{"compound": "TiPtGe", "space_group": "P6₃/mmc, No. 194", "method": "r²SCAN+D3(BJ)+SOC", "ΔEf [eV/atom]": -0.8}